{"compound": "cesium americium oxide CsAmO4", "space_group": "P21/c, monoclinic", "method": "HSE06", "theoretical band gap [eV]": 1.16}
{"compound": "KNaMg2H2F4", "space_group": "P4/mmm, tetragonal", "method": "HSE06", "theoretical band gap [eV]": 6.17}
{"compound": "potassium fluoride KF", "space_group": "P63/mmc, hexagonal", "method": "HSE06", "theoretical band gap [eV]": 8.02, "expt.": "KF (rocksalt, Fm-3m): band gap 10.7 eV"}
{"compound": "CoAlO3", "space_group": "R3c", "system": "no spin", "method": "r2SCAN+U", "theoretical band gap [eV]": 2.53}
{"compound": "rubidium lithium aluminum fluoride RbLiAlF5", "space_group": "C2/c, monoclinic", "method": "HSE06", "theoretical band gap [eV]": 9.50}
{"compound": "NaLiYScSeS3", "space_group": "R3m, rhombohedral", "method": "HSE06", "theoretical band gap [eV]": 1.62}
{"compound": "MoTeO6", "space_group": "R-3, rhombohedral", "method": "HSE06", "theoretical band gap [eV]": 2.96}
{"compound": "mercury phosphide HgP2", "space_group": "P63/mmc, hexagonal", "method": "HSE06", "theoretical band gap [eV]": 0.49}
{"compound": "gold sulfide Au2S", "space_group": "Pn-3m, cubic", "method": "r2SCANh", "theoretical band gap [eV]": 2.96}
{"compound": "calcium gallium nitride CaGa2N2", "space_group": "R-3m, rhombohedral", "method": "HSE06", "theoretical band gap [eV]": 2.35}
{"compound": "thorium antimonide Th3Sb4", "space_group": "I-43d, cubic", "method": "HSE06", "theoretical band gap [eV]": 0.27}
{"compound": "lutetium magnesium sulfide LuMg2S3", "space_group": "P-3m1, trigonal", "method": "r²SCAN", "theoretical band gap [eV]": 0.00}
{"compound": "Ti3SnO8", "space_group": "Immm", "method": "HSE06", "theoretical band gap [eV]": 3.39}
{"compound": "zinc tungsten nitride ZnWN2", "space_group": "R3m, rhombohedral", "method": "r²SCAN", "theoretical band gap [eV]": 0.00}
{"compound": "CaAs2O6", "space_group": "P-31m", "method": "DD-r2SCANH with spin-orbit coupling", "theoretical band gap [eV]": 7.40}
{"compound": "HgCdO2", "space_group": "C2/m", "method": "HSE06", "theoretical band gap [eV]": 1.96}